Simulation summary

Compound  System  Theory  Remark  Result
N_O in amorphous In-Ga-Zn-O (In:Ga:Zn = 10:1:1)  E_F at CBM, vs. ½N₂ and ½O₂, original O-site coordination: 1 Zn (2.03 Å) + 3 In (2.13, 2.16, 2.37 Å)  DFT (r2SCAN)  a learned potential made the glass; not checked against measurements, and a related check on crystals missed; a single hole may be bound too weakly; one site in one model  charged-state formation energy (q = 0) 4.50 eV
dried a-SiO₂ substrate with strained Si exposed at the surface and free OH at 1.4 groups/nm²  reaction O-H* + SiMe3(NMe2) → O-SiMe3* + HNMe2 (SiMe3(NMe2) = (dimethylamino)trimethylsilane), simulation cell cross-section 1.45 nm²  r2SCAN+rVV10  not checked against measurements; one patch of a glass that a learned potential made; the slab has a lower form  energy of the adsorbed products relative to the separated reactants -1.52 eV; ΔE_rxn (separated reactants → separated products) -1.03 eV; E_des of the gaseous product 0.49 eV
amorphous In-Ga-Zn oxide (In:Ga:Zn = 1:1:2)  Ga atom (bonded to 4 O; 3.08 Å from the defect) at interstitial H (charge -1; as a hydroxyl; nearest metals Ga at 2.4 Å, In at 2.6 Å, Zn at 2.9 Å, Ga at 3.1 Å and Ga at 3.3 Å)  HSE06 on r2SCAN geometries  such values missed their lab check; a learned potential made the glass; metals trap two of the electrons, and in HSE06 such forms are almost never as stable as charge +1; includes a lasting rearrangement of the glass  ⁷¹Ga C_Q -12.0 MHz
slab model of the monoclinic ZrO₂ (110) surface (P21/c, free-standing, 5 cation layers)  no adsorbates  HSE06 on r2SCAN+rVV10 geometries  this method missed its lab check; the k-mesh can miss a band edge  ionisation energy I from bulk E_v at the face with higher E_vac 6.82 eV; bulk-referenced ionization potential on the side with the lower vacuum level 6.79 eV
(1̄11)-oriented monoclinic HfO₂ after surface hydroxylation (2.3 × 10¹⁴ terminal and 2.3 × 10¹⁴ bridging OH groups/cm²)  surface Hf atom (bonded to 6 O, and to Cl of the adsorbate; 1.8 Å below the adsorbate-free surface's top heavy atom; one of 3 alike) beside the adsorbed product of the step O-H* + MoCl5 → O-MoCl4* + HCl, adsorption density 0.76 nm⁻²  HSE06 ΔSCF on r2SCAN+rVV10 geometries  its lab check passed, but had no case like this; the product may have lower forms; less sure for a transition metal in a compound  Hf 4f7/2 CLS relative to the substrate component 0.31 eV
amorphous Ga2O3  Ga atom (bonded to 4 O; to 5 O without the defect; 2.27 Å from the defect) at an O vacancy (charge +2; the missing O was bonded to 4 Ga; nearest metals Ga at 2.1 Å, Ga at 2.2 Å, Ga at 2.3 Å, Ga at 2.4 Å and Ga at 3.3 Å)  HSE06 on r2SCAN geometries  such values missed their lab check; a learned potential made the glass  ⁷¹Ga C_Q -16.5 MHz
clean (110) facet of W  reaction HfCl4 → HfCl3* + Cl* at a full inhibitor layer of butylphosphonic acid (bound by BuPO3H2 → PC4H10O3* + ½ H2; 5.4 per nm²), simulation cell cross-section 1.48 nm²  rev-vdW-DF2//r2SCAN+rVV10  not checked against measurements; includes a rearrangement of the surface; the inhibitors move aside, over an unknown barrier  energy of the adsorbed products relative to the separated reactants -0.10 eV
CHCHC* dissociation into CHC* and CH* on Ni(111)  -  rev-vdW-DF2  -  transition-state C–C bond length for the bond being broken 2.00 angstrom; absolute value of the transition-state imaginary frequency, frozen slab 186 1/cm; net charge on the adsorbate at the saddle point (Bader partitioning) -0.92 e; ΔZPE‡ (forward) -0.07 eV
BH₂Cl_ads on molybdenum (111)  -  r2SCAN+rVV10//rev-vdW-DF2  the same calculation in rev-vdW-DF2 missed its lab check; some starts fell apart, so it may be short-lived  E_ad (negative = bound) -2.81 eV; reaction energy to form it from the gases BH₃, HCl and H₂ -3.75 eV
parallel WS₂ bilayer whose stacking order changes from AbA BcB to AbA CaC as one layer slides over the other  vertical pressure P_z = 4 GPa, site labels in bottom-up order, uppercase anions  rev-vdW-DF2  the same calculation in r2SCAN+rVV10 missed its lab check; sensitive to the choice of valence shells  domain wall width w_shear (FK model) 2.67 nm
a-InGaZnO₄ (cooling rate 270 K/ps)  Zn atom (bonded to 4 O; 3.56 Å from the defect) at an O vacancy (charge +2; the missing O was bonded to 1 In, 1 Ga and 1 Zn; nearest metals In at 2.6 Å, Zn at 2.7 Å, Zn at 2.8 Å, Ga at 2.9 Å and In at 3.1 Å)  HSE06 on r2SCAN geometries  such values missed their lab check; a learned potential made the glass; includes a lasting rearrangement of the glass  C_Q (e²qQ/h) of ⁶⁷Zn -20.5 MHz
amorphous HfAl2O5  one H2O molecule, at one cell's bottleneck, centred 1.72 Å from the nearest atom of the undisturbed glass, closest contact H to O 1.45 Å  r2SCAN on r2SCAN+rVV10 geometries  not checked against measurements; a learned potential made the glass; bonds of the glass change; for the intact gas, which may also react with the glass; the gas reacts beyond the saddle  permeation barrier (highest point on the lowest-barrier path through the glass, relative to the free gas) 2.20 eV; energy barrier for diffusion along the easiest path through the glass (highest point minus lowest-energy site) 2.97 eV